Calculated properties

hybrid DFT (HSE06) gives a substitutional fluorine impurity at the carbon site paired with a substitutional vanadium impurity at the silicon site in 4H-SiC (P6₃mc, hexagonal) (4H polytype, charge -1, spin 3/2, on the hexagonal site of Si and the quasi-cubic site of C, about Cs symmetry, nucleus: Si with 4 C at 1.84 to 1.91 Å, 3.17 Å from the atom with the most spin, mean of 2 alike) (remark: the isotropic part lacks core polarization) a smallest-magnitude principal value of the ²⁹Si hyperfine tensor of -7.98 MHz, a ²⁹Si hyperfine parameter A_2 (principal values ordered by magnitude) of -8.25 MHz and a largest-magnitude principal component of A(²⁹Si) of -10.2 MHz.
hybrid DFT (HSE06) gives a zinc–cobalt defect pair (Zn_Si–Coᵢ) in Si-I (charge 0, spin 1/2, about Cs symmetry, nucleus: Si with 3 Si at 2.33 to 2.35 Å, 1 Co at 2.59 Å and 1 Zn at 2.60 Å, 2.59 Å from the atom with the most spin) (remark: the ground state is unsure; may be spin-contaminated; the isotropic part lacks core polarization) a smallest-magnitude principal value of the ²⁹Si hyperfine tensor of 33.5 MHz, a ²⁹Si hyperfine parameter A_2 (principal values ordered by magnitude) of 35.1 MHz and a largest-magnitude principal component of A(²⁹Si) of 129 MHz.
hybrid DFT (HSE06) gives F on O's site next to O on N's site in Si2N2O (Cmc21) (charge +1, spin 1/2, about C1 symmetry, nucleus: Si with 2 N at 1.71 Å and 1 O at 1.86 Å, with the most spin) (remark: this charge is never the stable one; the isotropic part lacks core polarization) a smallest-magnitude principal value of the ²⁹Si hyperfine tensor of -1322 MHz, a ²⁹Si hyperfine parameter A_2 (principal values ordered by magnitude) of -1327 MHz and a largest-magnitude principal component of A(²⁹Si) of -1499 MHz.
hybrid DFT (HSE06) predicts that a hafnium–oxygen defect pair (Hf_Si–O_N) in beta-Si₃N₄ (charge 0, spin 1/2, on the N site with 3 Si at a mean 1.73 Å, about Cs symmetry, nucleus: Si with 1 O at 1.70 Å and 3 N at 1.70 to 1.71 Å, 3.29 Å from the atom with the most spin) (remark: this charge is never the stable one; the isotropic part lacks core polarization) has a smallest-magnitude principal value of the ²⁹Si hyperfine tensor of -9.49 MHz, a ²⁹Si hyperfine parameter A_2 (principal values ordered by magnitude) of -9.73 MHz and a largest-magnitude principal component of A(²⁹Si) of -12.4 MHz.
hybrid DFT (HSE06) predicts that cobalt at an interstitial site (Coᵢ) in zinc-blende SiGe (an ordered alloy, charge 0, spin 3/2, about Td symmetry, nucleus: Si with 4 Ge at 2.41 to 2.44 Å and 1 Co at 2.44 Å, 2.44 Å from the atom with the most spin, mean of 4 alike) (remark: the isotropic part lacks core polarization) has a smallest-magnitude principal value of the ²⁹Si hyperfine tensor of -10.3 MHz, a ²⁹Si hyperfine parameter A_2 (principal values ordered by magnitude) of -11.4 MHz and a largest-magnitude principal component of A(²⁹Si) of -11.4 MHz.